Within RPBE, diffusion of the interstitial C along the coincidence interface of tetragonal WSi2(110) with Ta-terminated WC-type TaN(0001) (matched at 4:9 surface cells, rotated by 0.2°, TaN strained by 3.1% and 2.3%) (remark: the same calculation in r2SCAN missed its lab check; an idealized interface) is found to have a defect segregation energy, E_seg, from the WSi2 bulk to the boundary (negative for attraction) of -4.03 eV.